Compound & Symmetry & Case & Functional & Remark & Result \\
\hline
Cs4Pt2S2TeSe & Cm & - & r²SCAN & - & minimum first-shell coordination distance d$_{min}$ of Se 2.492 angstrom; longest Se–neighbour distance in the first coordination sphere 2.497 angstrom \\
Al$_{2}$Se$_{5}$ & C2/m, monoclinic & - & r2SCAN+D3(BJ) & - & minimum first-shell coordination distance d$_{min}$ of Se 2.334 angstrom; longest Se–neighbour distance in the first coordination sphere 2.669 angstrom \\
Cu2ZnSiSSe3 & Cm & - & HSE06 & - & minimum first-shell coordination distance d$_{min}$ of Se 2.292 angstrom; longest Se–neighbour distance in the first coordination sphere 2.501 angstrom \\
Be$_{3}$ZnSeTe$_{3}$ & Pm, monoclinic & - & HSE06 & - & minimum first-shell coordination distance d$_{min}$ of Se 2.296 angstrom; longest Se–neighbour distance in the first coordination sphere 2.454 angstrom \\
InGa$_{5}$Se$_{5}$S & Cm, monoclinic & - & r2SCAN+D3(BJ) & - & minimum first-shell coordination distance d$_{min}$ of Se 2.449 angstrom; longest Se–neighbour distance in the first coordination sphere 2.636 angstrom \\
Cd$_{6}$Te$_{5}$Se & Cm, monoclinic & - & HSE06 & - & minimum first-shell coordination distance d$_{min}$ of Se 2.678 angstrom; longest Se–neighbour distance in the first coordination sphere 2.728 angstrom \\
PdTeSe & P2$_{1}$/c, monoclinic & - & r2SCAN+rVV10 & - & minimum first-shell coordination distance d$_{min}$ of Se 2.385 angstrom; longest Se–neighbour distance in the first coordination sphere 2.943 angstrom \\
Sn2TaSe4Te2 & C2/m & - & rVV10 & - & minimum first-shell coordination distance d$_{min}$ of Se 2.645 angstrom; longest Se–neighbour distance in the first coordination sphere 2.864 angstrom \\
InAlSe$_{3}$ & C2/m, monoclinic & - & r2SCAN+D3(BJ) & - & minimum first-shell coordination distance d$_{min}$ of Se 2.336 angstrom; longest Se–neighbour distance in the first coordination sphere 2.803 angstrom \\
PdSe$_{2}$ (palladium diselenide) & Pa$\bar{3}$, cubic & +0.75% (001) biaxial strain & PBEsol & doubtful: the k-mesh, or the interpolation on it, may be too coarse & minimum first-shell coordination distance d$_{min}$ of Se 2.449 angstrom \\
monoclinic arsenic triselenide & P2$_{1}$/c, monoclinic & - & r2SCAN+D3(BJ) & - & minimum first-shell coordination distance d$_{min}$ of Se 2.390 angstrom; longest Se–neighbour distance in the first coordination sphere 2.447 angstrom \\
P2Se & P21/m & - & r2SCAN+D3(BJ) & - & minimum first-shell coordination distance d$_{min}$ of Se 2.314 angstrom; longest Se–neighbour distance in the first coordination sphere 2.314 angstrom \\
Cd$_{4}$Zn$_{2}$SeS$_{3}$Te$_{2}$ & C2, monoclinic & - & HSE06 & - & minimum first-shell coordination distance d$_{min}$ of Se 2.514 angstrom; longest Se–neighbour distance in the first coordination sphere 2.652 angstrom \\
BiSbSTeSe & Cm, monoclinic & - & r2SCAN+D3(BJ) & - & minimum first-shell coordination distance d$_{min}$ of Se 2.684 angstrom; longest Se–neighbour distance in the first coordination sphere 3.145 angstrom \\
LiCdInSe$_{3}$ & Cm, monoclinic & - & r²SCAN & - & minimum first-shell coordination distance d$_{min}$ of Se 2.505 angstrom; longest Se–neighbour distance in the first coordination sphere 2.699 angstrom \\
Sn$_{3}$GeSe$_{4}$ & Cm, monoclinic & - & PBEsol & - & minimum first-shell coordination distance d$_{min}$ of Se 2.560 angstrom; longest Se–neighbour distance in the first coordination sphere 3.069 angstrom \\